| Compound | Symmetry | Functional | Result |
|---|---|---|---|
| C16H21N3 | Cc, monoclinic | HSE | calculated energy gap 4.30 eV |
| copper gallium sulfide Cu3GaS4 | I-42m, tetragonal | r²SCAN | G-modulus 26.5 GPa; Young's modulus E 72.4 GPa; Poisson's ratio ν 0.36; crystal density 4.50 g/cc; bulk modulus (K) 88.3 GPa; A^U 1.4 |
| Rh3Ge2 | P-3m1 | r²SCAN | avg. Bader vol. (Rh) 16.8 Å3; avg. Bader vol. (Ge) 12.3 Å3 |
| MnPt5Sn intermetallic | P4/mmm, tetragonal | r²SCAN | real part of the dielectric function at 633 nm -4.7; imaginary part of the dielectric constant at a wavelength of 633 nm 30 |
| Ta2NbZn intermetallic | P4/mmm, tetragonal | r²SCAN | nearest-neighbour bond length d(Ta–Zn) 2.80 Å; nearest-neighbour bond length d(Ta–Nb) 2.82 Å |
| indium antimonide In3Sb | P63/mmc, hexagonal | r2SCAN+rVV10 | In-site Vzz -4.42 ×10²¹ V/m²; EFG asymmetry parameter η at the In site 0.53; abs(CQ) for In 82.4 MHz; highest NQR transition frequency for In 13.4 MHz; Sb-site Vzz 6.63 ×10²¹ V/m²; EFG asymmetry parameter η at the Sb site 0.00 |
| platinum copper germanide Pt2Cu2Ge | R-3m, rhombohedral | r²SCAN | density of states at the Fermi energy 0.19 per eV per atom |
| Cu2As2O7 | C2/c | r2SCAN shifted to the HSE06 gap | index of refraction at 28° to the a-axis for a wavelength of 589 nm 1.74; refractive index at 589 nm at 50° to the c axis 1.89; refractive index along the b axis at 589 nm 1.95 |
| lanthanum zinc indium selenide LaZnInSe3 | Cmcm, orthorhombic | r2SCAN+rVV10 | occupied In 5s band center relative to the valence band maximum -2.90 eV; number of electrons in occupied 5p states per In atom 1.0; number of electrons in occupied 4p states per Se atom 4.7; occupied Se 4p band center relative to the valence band maximum -2.42 eV |
| BaGdF5 (barium gadolinium fluoride) | C2/c, monoclinic | r²SCAN | nearest-neighbour bond length d(Gd–F) 2.28 Å; nearest-neighbour bond length d(Ba–F) 2.69 Å |
| Cu2Si | Cmcm | r²SCAN | N_3d(EF) of Cu in states/(eV·Cu atom) 0.062; N_3p(EF) of Si in states/(eV·Si atom) 0.22 |
| h-Al2Ti | - | r²SCAN | interband ε2 at 3 eV 14; interband ε2 at 5 eV 16 |